r2SCAN on HSE06 geometries gives the Sc-vacancy pair (Sc_Hf–V_O) in o-HfO2 (space group Pca21) (charge +2, spin 1/2, on the O site with 3 Hf at a mean 2.10 Å, about C1 symmetry, nucleus: O with 3 Hf at 2.10 to 2.14 Å, 2.59 Å from the atom with the most spin) (remark: the electron may be partly the host's own; in a test radical the isotropic part was over 25% off the all-electron value) a ¹⁷O hyperfine coupling (Axx + Ayy + Azz)/3 of -8.73 MHz and an electron–nuclear dipolar coupling constant T for ¹⁷O (A∥ = A_iso + 2T) of -8.34 MHz.
PBEsol on HSE06 geometries predicts that interstitial Co in diamond cubic Si (space group Fd-3m) (charge 0, spin 1/2, about D3d symmetry, nucleus: Si with 4 Si at 2.33 to 2.36 Å, 4.49 Å from the atom with the most spin, mean of 6 alike) (remark: not HSE06's ground state; another electronic state than HSE06's; not a gapped ground state in this method; the isotropic part lacks core polarization) has a Si-29 contact hyperfine constant of 0.70 MHz and a ²⁹Si anisotropic HFCC A_aniso (A∥ = A_iso + 2A_aniso) of -0.65 MHz.
DFT-r2SCAN predicts that an O atom (bonded to 2 Ga and 1 Zn; 3.68 Å from the defect) at interstitial H (charge -1; as a hydroxyl; nearest metals Ga at 2.5 Å, Zn at 2.6 Å, Zn at 2.8 Å, Zn at 2.8 Å and Ga at 3.1 Å) in amorphous Ga-Zn oxide (Ga:Zn = 1:1) (remark: such values missed their lab check; a learned potential made the glass; metals trap two of the electrons; includes a lasting rearrangement of the glass) has a ¹⁷O NMR quadrupolar coupling parameter C_Q of 5.03 MHz and an asymmetry parameter of the nuclear quadrupole interaction of 0.83.
r2SCAN+rVV10 predicts that atomic sulfur (one atom) on free-standing perfect graphene (remark: r2SCAN+rVV10 missed the one such barrier measured; bonds of the sheet break open) has an energy of the membrane-crossing transition state relative to the separated atom and sheet of 9.02 eV.
transition-state theory with Eckart tunneling on PBE0-D3(BJ)//ωB97X-D3(BJ) gives the gas-phase reaction between WOF4 and SiF2 yielding the insertion product WO(SiF3)F3 (remark: the same calculation in ωB97M-V missed its lab check on rates; overstated, as the saddle lies below the reactants; may be far slower at low pressure) a log₁₀[k∞(100 °C)/(cm³ molec⁻¹ s⁻¹)] of -13.3, a log₁₀[k∞(200 °C)/(cm³ molec⁻¹ s⁻¹)] of -13.5, a log₁₀[k∞(300 °C)/(cm³ molec⁻¹ s⁻¹)] of -13.6 and a log₁₀[k∞(400 °C)/(cm³ molec⁻¹ s⁻¹)] of -13.6.
DD-r2SCAN predicts that Al-site Mg (Mg_Al) in AlN (net spin moment: 1 μB for charge 0, 0 μB for charge -1) has a ΔQ (0/-1) of 1.25 amu^½ Å and a largest atom displacement on changing charge state, 0/-1 of 0.15 Å.
HISS gives Al on Ga's site next to a vacancy of O in β-Ga2O3 (space group C2/m) (on the Ga site with 6 O neighbours at a mean 2.00 Å and the O site with 4 Ga neighbours at a mean 2.01 Å, net spin 0 μB at charge +2 and 1 μB at charge +1, in a metastable form at charge +1) (remark: one charge is never the lowest (negative U); it has rearranged away from the named sites; the pair isn't bound at some charges; the host also self-traps holes; such values missed their lab check) a classical (Franck-Condon) emission energy for radiative hole capture at charge +1 of 3.45 eV.
r2SCAN ΔSCF gives a Ga atom (neighbours O at 1.81, 1.81, 1.86 and 1.88 Å; nearest metal Zn at 2.79 Å; 2.4 Å from the defect) at interstitial H (charge +1; as a hydroxyl; nearest metals Ga at 2.4 Å, In at 2.6 Å, Zn at 2.7 Å, Ga at 2.9 Å and Zn at 3.4 Å) in amorphous InGaZnO4 of low density (5.24 g/cm³) (remark: not checked against measurements; a learned potential made the glass; without the cell's charged background, about 0.2 eV higher per unit of positive charge) a Ga 2p BE shift vs. mean Ga BE of the defect-free film of 0.47 eV.
r2SCAN+rVV10 gives ZrO2 in the polar orthorhombic Pca2_1 structure with Sr replacing 3.12% of the cations and O vacancies on 1.56% (compensating) and 1.56% (uncompensated) of the O sites (fully relaxed, single Zr31SrO62 SQS) a CN_eff(Sr) of 6.3, a mean bond length around Sr of 2.442 Å, a CN_eff(Zr) of 6.5, a mean bond length around Zr of 2.142 Å, a CN_eff(O) of 3.4 and a mean bond length around O of 2.144 Å.
r2SCAN with semicore states predicts that an O atom (bonded to 3 Ga at 1.85 to 1.95 Å) in amorphous Ga-Zn oxide (Ga:Zn = 5:1) (defect-free, quenched sample 5) (remark: such values missed their lab check; a learned potential made the glass) has a ¹⁷O NMR quadrupolar coupling parameter C_Q of 6.63 MHz.
harmonic transition-state theory on optB88-vdW//rev-vdW-DF2 predicts that the reaction Al(N(CH3)2)2F* → Al(N(CH3)2)F* + N(CH3)2* on Al-terminated D023-ZrAl3(110) (remark: the same calculation in rev-vdW-DF2 missed its lab check on barriers) has a log10 kf(200 °C) in s⁻¹ of 4.7, a log10 kf(300 °C) in s⁻¹ of 6.2, a log10 kf(400 °C) in s⁻¹ of 7.3, a log10 of the backward rate constant in site⁻¹ s⁻¹ at 300 °C and unit coverages of 4.7 and a log10 γ at 300 °C, γ = reaction probability per gas-surface collision of 0.0.
BEEF-vdW on rev-vdW-DF2 geometries gives an ordered monolayer of the alkyne C10H18 (C-H* + R-C≡CH → C-CH=CHR*, R = octyl) on diamond(111) fully terminated by H, one H per top-layer C atom (5.21 × 10¹⁴ molecules/cm², 2 per cell) (remark: this kind of calculation missed its lab check; such changes were mostly too negative) a work function change upon coating (vacuum level shift, no band bending) of -0.38 eV.
B2GP-PLYP-D3(BJ)//ωB97X-D3(BJ) gives the gas-phase dissociative ionization e⁻ + MgCp(SiH3) → Mg(SiH3) + Cp⁺ + 2 e⁻ (remark: not checked against measurements) a thermodynamic threshold (T = 0 K) of 11.84 eV.
r2SCAN+rVV10 gives the band of the bend of OH bonded to Si (mixed with the Si-O stretch of OH bonded to Si; motion of the slab's own bonds; 2 modes per cell) at the reacting site before the step O-HfBr3* + H → O-HfBr2* + HBr (earlier: HfBr4 binds at O-H and loses Br as HBr) on SiO2(101) (α-cristobalite, 4.9 single silanols/nm²) (cell area 1.6 nm²) (remark: not checked against measurements; less sure, as it couples to atoms that were held) an IR band intensity per simulation cell (electric field along the surface normal) of 70 km/mol.
r2SCAN on HSE06 geometries gives the B-B pair (B_Si–B_Si) in Si2N2O (space group Cmc21) (charge -1, spin 1/2, about C1 symmetry, nucleus: O with 2 Si at 1.62 to 1.63 Å, 2.82 Å from the atom with the most spin) (remark: in a test radical the isotropic part was over 25% off the all-electron value) a ¹⁷O hyperfine coupling (Axx + Ayy + Azz)/3 of -4.22 MHz and an electron–nuclear dipolar coupling constant T for ¹⁷O (A∥ = A_iso + 2T) of -3.50 MHz.
DD-r2SCAN predicts that Tc on Si's site in beta-Si3N4 (space group P63/m) (net spin 1 μB at charge +2 and 2 μB at charge +1) (remark: such values missed their lab check) has an emission bandwidth at 0 K for electron capture by a center of charge +2 of 0.54 eV.
rev-vdW-DF2//r2SCAN+rVV10 predicts that the reaction Ga(CH3)2* → GaCH3* + CH3* (decomposition of an adsorbed fragment; the group's CH3 moves to a surface Ge atom that is three or more bonds from its site, and its Ga atom bonds to a surface Ge atom that is bonded to its site) at neighbouring atoms of two dimers in one row (Ge-Ga(CH3)2 and Ge-CH3) on Ge(001)-(2×1) with no spectator adsorbates around the reaction site (2.56 nm² surface cell) (remark: r2SCAN+rVV10 missed its lab check on barriers; a lower path may exist; the surface rearranged as it relaxed) has an activation energy barrier (Ea) of 0.62 eV and an activation energy of the reverse reaction of 0.96 eV.
DFT-PBEsol predicts that Br in an interstitial position (Br_i) in rutile GeO2 (in the lowest-energy configuration along its migration path) (remark: a rival form or path lies close; not checked against measurements) has a P_min (q = -1, EF at VBM), lowest principal value of the elastic dipole tensor Pij (P > 0 for expansion) of 15.1 eV, an intermediate principal value of the elastic dipole tensor (positive = expansive) for charge state -1, Fermi level at the VBM of 42.2 eV and a maximum eigenvalue of the elastic dipole tensor Pij for q = -1 and EF = E_VBM (positive = expansive) of 49.5 eV.
r2SCAN+rVV10 gives a 6-layer stack of BN in Ab Bc Ab Bc Ca Bc stacking (stacking order: bottom → top, anions: uppercase) (remark: not checked against measurements) an interlayer adhesion energy per interface of 21.71 meV/Å^2.
r2SCAN on r2SCAN+rVV10 geometries gives a C atom (bonded to 3 H and B) of intact adsorbed BMe3 on bare (100) face of TiN (surface coverage 0.86 nm⁻²) (remark: the hole is probably overscreened in this small cell) a Bader charge on core-ionised C, counting the hole's positive charge of -1.34 e and an extra electrons in the adsorbate's Bader volumes with the core hole relative to the ground state (overestimate of charge transfer) of 0.39.
ωB97X-D3(BJ) predicts that the gas-phase oxidative addition Rh(MeCp) + CH3OH → RhH(CH3O)(MeCp) has a Δ‡S at 298 K and 1 bar (singlet PES, referenced to separated reactants) of -187.6 J/(mol K) and a ZPE contribution to ΔH‡ relative to the separated reactants on the singlet surface of -6.9 kJ/mol.
r2SCAN-D4/SMD//B3LYP-D4 with 12 explicit outer waters predicts that the formation of [Pb(CH2N5)2(H2O)3] from [Pb(CH2N5)(H2O)4]⁺ and CH2N5⁻ in aqueous solution with loss of H2O (ligand, in any protonation state: 5-aminotetrazolate) (remark: the same calculation in ωB97M-V/SMD missed its lab check; the method's mean absolute error on like measurements is 2.9 log units) has a log10 of the association constant at 25 °C of 0.0.
DD-r2SCAN + one-dimensional multiphonon theory with HSE06 coupling gives P on C's site next to interstitial H in 4H-SiC (space group P63mc) (on the quasi-cubic site of C, net spin 1 μB at charge +1 and 0 μB at charge 0, in a metastable form at charge +1) (remark: one charge is never the lowest (negative U); other routes probably dominate; such values missed their lab check badly, and real capture can be far faster) a direct multiphonon-emission cross section for conduction-band electron capture at 300 K, q = +1 of 1.4e-23 cm².
r2SCAN+rVV10 predicts that a short-circuited Ru(0001)/wurtzite Al0.67Sc0.33N(0001)/Ru(0001) capacitor (8 cation planes thick, ordered alloy with zigzag chains of the rarer cation, hcp Ru strained to fit the film, abrupt single-domain model, with 1 N added for each outermost cation at its top interface, polarized toward the top interface, at the interface that the polarization points away from) (remark: not checked against measurements) has an out-of-plane separation Δz between the film's outermost cations and the electrode's terminating plane of 2.56 Å, an interface-plane rumpling on the electrode side of 0.21 Å, a Bader charge per unit area of the electrode half nearer the interface of 2.03 e/nm², an average Bader charge of the film's outermost N atoms of -1.92 e and a signed distance from the film's outermost cation plane to its outermost nitrogen atom (outward positive) of 0.83 Å.